Computed values

With r²SCAN, we obtain for GeTe3I2 (R-3m, no. 166) a hole effective mass in the heaviest direction of 6.22 m₀, a splitting between the top two valence bands at the VBM of 0.61 eV, a minimum energy separation to the next conduction band for states near the CBM of 0.25 eV, a minimum splitting between the top two valence bands near the VBM of 0.38 eV and a mean in-plane me* (r²SCAN) of 0.19 m₀. Calculations on thallium antimony sulfide (R3, no. 146) with r2SCAN+rVV10 yield a hole effective mass in the heaviest direction of 0.62 m₀, a splitting between the top two valence bands at the VBM of 0.12 eV, a minimum energy separation to the next conduction band for states near the CBM of 0.01 eV, a minimum splitting between the top two valence bands near the VBM of 0.04 eV and a heaviest directional mass among electrons and holes of 0.62 m₀. With r2SCAN+rVV10, we obtain for NaAgSe (Pnma) a hole effective mass in the heaviest direction of 3.76 m₀, a splitting between the top two valence bands at the VBM of 0.16 eV, a minimum energy separation to the next conduction band for states near the CBM of 1.45 eV, a minimum splitting between the top two valence bands near the VBM of 0.07 eV and a larger of the average electron and hole effective masses of 0.53 m₀. With r²SCAN, we obtain for barium zincate (P3121, no. 152) a hole effective mass in the heaviest direction of 4.41 m₀, a splitting between the top two valence bands at the VBM of 0.08 eV, a minimum energy separation to the next conduction band for states near the CBM of 1.45 eV, a minimum splitting between the top two valence bands near the VBM of 0.00 eV, an energy separation between the CBM and the opposite-spin conduction band edge of 0.00 eV and a depth of the highest opposite-spin valence state below the valence band maximum of 0.00 eV.